Calculated properties

## HoMoNa₂O₈P (space group Ibca)
r²SCAN shifted to the HSE06 gap results
RI at 589 nm (along a): 1.74
RI at 589 nm (along b): 1.79
index of refraction for c-polarized light (589 nm): 1.76

## Ca₂LuRuO₆ (calcium lutetium ruthenium oxide) (space group P2₁/c)
r²SCAN shifted to the HSE06 gap results
refractive index (589 nm, nearly ⊥ bc plane): 2.39
RI at 589 nm (along b): 2.43
refractive index (589 nm, 9° from c): 2.45

## Na₂Ce₂Br₇ (sodium cerium bromide) (space group Imm2)
r²SCAN+U shifted to the HSE06 gap results
RI at 589 nm (along a): 1.79
RI at 589 nm (along b): 1.99
index of refraction for c-polarized light (589 nm): 3.11

## KMgH9C2O10 (space group P-1)
r²SCAN shifted to the HSE06 gap results
refractive index at 589 nm in a direction 56° from the b axis: 1.44
n(589 nm) at 34° from the a axis: 1.55
refractive index at 589 nm in a direction 41° from the b axis: 1.58

## CsF₁₀O₆Re₃ (space group P-1)
r²SCAN shifted to the HSE06 gap results
n(589 nm) at 15° from the a axis: 1.63
refractive index (589 nm, 6° from c): 1.76
refractive index at 589 nm in a direction 22° from the b axis: 1.83

## AmCs₂O₁₂Te₃ (space group R-3m)
r²SCAN shifted to the HSE06 gap results
RI at 589 nm (polarization ⊥ c): 1.88
index of refraction for c-polarized light (589 nm): 1.98

## C₁₄H₁₄CdO₈ (space group P-1)
r²SCAN+rVV10 shifted to the HSE06 gap results
refractive index at 589 nm in a direction 38° from the b axis: 1.55
RI at 589 nm (along a): 1.89
refractive index (589 nm, 30° from c): 2.09

## PbIn2PaCl8 (space group P2/m)
r²SCAN+rVV10 shifted to the HSE06 gap results
refractive index (589 nm, 28° from c): 1.84
RI at 589 nm (along b): 1.93
n(589 nm) at 40° from the a axis: 1.96